band alignment in G0W0 (on r²SCAN's bands) gives the (110) Sr2CaWO6 surface (space group I4/m) (remark: from the mean of two faces 0.9 eV apart; about 1.2 eV more on a face of like energy; the crystal distorts in a learned potential) an ionisation energy by G0W0 of 6.75 eV and an electron affinity by G0W0 at the most stable face of 1.62 eV. band alignment in G0W0 (on r²SCAN's bands) predicts that the (10-14) calcite-type ZnCO3 surface has an ionisation energy by G0W0 of 9.08 eV and an electron affinity by G0W0 of 2.10 eV.